First-principles data

the RPA on a second structure type (on r2SCAN's orbitals) gives Ga2GeS (I-42d) a RPA relative energy of the α-NaFeO2-type phase of 303 meV atom⁻¹ and an unsigned energy difference vs. the polymorph isostructural with α-NaFeO2 (RPA) of 303 meV atom⁻¹. the RPA on a second structure type (on r2SCAN's orbitals) gives BeGeP2 (I-42d) a RPA relative energy of the α-NaFeO2-type phase of 599 meV atom⁻¹ and an unsigned energy difference vs. the polymorph isostructural with α-NaFeO2 (RPA) of 599 meV atom⁻¹. the RPA on a second structure type (on r2SCAN's orbitals) predicts that AgInTe2 (I-42d) has a RPA relative energy of the α-NaFeO2-type phase of 109 meV atom⁻¹ and an unsigned energy difference vs. the polymorph isostructural with α-NaFeO2 (RPA) of 109 meV atom⁻¹. the RPA on a second structure type (on r2SCAN's orbitals) gives Zn2AsI (I-42d) a RPA relative energy of the α-NaFeO2-type phase of 238 meV atom⁻¹ and an unsigned energy difference vs. the polymorph isostructural with α-NaFeO2 (RPA) of 238 meV atom⁻¹. the RPA on a second structure type (on r2SCAN's orbitals) predicts that Cd2OTe (I-42d) has a RPA relative energy of the α-NaFeO2-type phase of 225 meV atom⁻¹ and an unsigned energy difference vs. the polymorph isostructural with α-NaFeO2 (RPA) of 225 meV atom⁻¹. the RPA on a second structure type (on r2SCAN's orbitals) predicts that CdZnTe2 (I-42d) has a RPA relative energy of the α-NaFeO2-type phase of 248 meV atom⁻¹ and an unsigned energy difference vs. the polymorph isostructural with α-NaFeO2 (RPA) of 248 meV atom⁻¹. the RPA on a second structure type (on r2SCAN's orbitals) gives In2BiAs (I-42d) a RPA relative energy of the α-NaFeO2-type phase of 94 meV atom⁻¹ and an unsigned energy difference vs. the polymorph isostructural with α-NaFeO2 (RPA) of 94 meV atom⁻¹. the RPA on a second structure type (on r2SCAN's orbitals) gives chalcopyrite cadmium tin arsenide a RPA relative energy of the α-NaFeO2-type phase of 159 meV atom⁻¹ and an unsigned energy difference vs. the polymorph isostructural with α-NaFeO2 (RPA) of 159 meV atom⁻¹. the RPA on a second structure type (on r2SCAN's orbitals) predicts that chalcopyrite CaGeN2 has a RPA relative energy of the α-NaFeO2-type phase of 299 meV atom⁻¹ and an unsigned energy difference vs. the polymorph isostructural with α-NaFeO2 (RPA) of 299 meV atom⁻¹. the RPA on a second structure type (on r2SCAN's orbitals) gives chalcopyrite zinc tin phosphide (I-42d) a RPA relative energy of the α-NaFeO2-type phase of 320 meV atom⁻¹ and an unsigned energy difference vs. the polymorph isostructural with α-NaFeO2 (RPA) of 320 meV atom⁻¹.